First-principles data

With r²SCAN, we obtain for the (01-12) BaZn(CO<sub>3</sub>)<sub>2</sub> surface in R-3 (top layer O, then C, O, O and BaZn, from the bulk band edges) an ionization potential (IP) of 7.41 eV.

With r²SCAN, we obtain for the (11-20) surface plane of CoAuS<sub>2</sub> (cobalt gold sulfide) in R-3m (top layer CoAuS<sub>2</sub>, then CoAuS<sub>2</sub>, from the bulk band edges) an ionization potential (IP) of 5.68 eV.

With r²SCAN, we obtain for the (0 0 1) surface plane of Gd<sub>2</sub>W<sub>4</sub>O<sub>15</sub> (gadolinium tungsten oxide) in P2<sub>1</sub>/c (top layer O, then Gd and O, from the bulk band edges) an ionization potential (IP) of 6.29 eV.

Calculations on the (1 1 0) surface plane of CaWO<sub>4</sub> (calcium tungsten oxide) in I4<sub>1</sub>/amd (top layer 2 O, then CaW, from the bulk band edges) with r²SCAN yield an ionization potential (IP) of 8.24 eV.

Calculations on the (1 1 0) α-MgH<sub>2</sub> surface (top layer H, then Mg<sub>2</sub>H<sub>2</sub>, from the bulk band edges) with HSE yield an ionization potential (IP) of 7.28 eV.

Calculations on the (010) surface of ZnInON in Pmc21 (ending in InO over ZnN, from the bulk band edges) with HSE yield an ionization potential (IP) of 5.65 eV.

With r²SCAN, we obtain for the (1 0 1) Be<sub>2</sub>SnGeP<sub>4</sub> surface in I-4 (top layer Be, then P, from the bulk band edges) an ionization potential (IP) of 5.26 eV.

Calculations on the (10-10) surface plane of BaSrFe<sub>4</sub>O<sub>8</sub> (barium strontium iron oxide) in P-31m (top layer BaSrO<sub>2</sub>, then Fe<sub>2</sub>O<sub>3</sub>, from the bulk band edges) with r²SCAN+U yield an ionization potential (IP) of 4.91 eV.

With HSE, we obtain for the (100) surface of C6H12N2NiO6 in P21 (ending in H (out of CH2) over half a plane of H, OH (out of COH), C (out of COH), half a plane of H, CH (out of CH2), C, H and N, from the bulk band edges) an ionization potential (IP) of 6.19 eV.

With HSE, we obtain for the (0 1 0) surface plane of CuCdAlS<sub>3</sub> (copper cadmium aluminum sulfide) in Cm (top layer CuCdAlS<sub>3</sub>, then CuCdAlS<sub>3</sub>, from the bulk band edges) an ionization potential (IP) of 5.75 eV.

Calculations on the (011) surface of AuP10 in P-1 (ending in P over 3 P, from the bulk band edges) with r²SCAN+rVV10 yield an ionization potential (IP) of 5.06 eV.

With r²SCAN, we obtain for the (10-11) apatite-type Ba<sub>2</sub>La<sub>3</sub>Si<sub>3</sub>O<sub>12</sub>F surface (top layer a half layer of O, then a half layer of La, O, a half layer of O and Si, from the bulk band edges) an ionization potential (IP) of 5.67 eV.